Simulation summary

An Al atom (in C2H5Al; bonded to C, and to 3 O of the surface) of the adsorbed product of the step O-H* + O-AlEt2* → (O)2AlEt* + C2H6 (earlier: AlEt3 monomer binds at O-H and loses Et as C2H6) on hydroxylated α-Al2O3(0001) surface with 15.3 bridging OH groups per nm² (coverage 0.73 per nm²) was studied in r2SCAN ΔSCF on r2SCAN+rVV10 geometries (remark: not checked against measurements; the product may have lower forms), where its initial-state part of the Al 2p3/2 shift (relative to Al bonded to 3 C in gaseous AlEt3) equals -1.07 eV.